cubic Li₆CaCl₈ [Fm3̄m] by DFT (PBEsol) → electron effective mass m* 0.45 m_e